Computed values

tBuCOOH adsorbed on bare TiN(100), 0.86 intact molecules per nm² by rev-vdW-DF2 (remark: at best metastable, as a reacted form is lower in r2SCAN+rVV10) => length of the shortest adsorbate-to-surface O-Ti bond 2.00 angstrom
atomic O adsorbed on bare C54-TiSi2(001), coverage 0.64 per nm² by rev-vdW-DF2 (remark: the thin slab distorts; the surface is metastable, as it has a lower form) => length of the shortest adsorbate-to-surface O-Ti bond 1.88 angstrom